DFT results

compound	system	functional	remark	Ga 2p XPS binding energy shift vs. the mean over Ga atoms in the defect-free film [eV]
a-InGaZnO4 obtained at a quenching rate of 270 K ps⁻¹	Ga atom (with a share of the trapped electrons; neighbours O at 1.88, 1.88 and 1.93 Å; nearest metal In at 2.64 Å; 2.56 Å from the defect) at interstitial H (charge -1; as a hydroxyl; nearest metals Zn at 2.4 Å, Zn at 2.4 Å, In at 2.5 Å, Ga at 2.6 Å and In at 2.6 Å)	r2SCAN ΔSCF	not checked against measurements; a learned potential made the glass; metals trap two of the electrons, and in HSE06 such forms are almost never as stable as charge +1; without the cell's charged background, about 0.2 eV higher per unit of positive charge	-0.39